DFT results

0.25 ML O(fcc)/Ir(111)-(2×2), surface Ir atom (bonded to 9 Ir, and to Cl of the adsorbate; 1.2 Å below the adsorbate-free surface's top heavy atom) beside intact adsorbed AlCl3, θ = 0.98 nm⁻²
functional: RPBE ΔSCF on r2SCAN+rVV10 geometries
remark: its lab check passed, but had no case like this
EB(Ir 4f7/2) (EF = 0, calibrated to one experimental line): 60.44 eV
Ir 4f7/2 binding energy shift relative to the substrate peak: -0.37 eV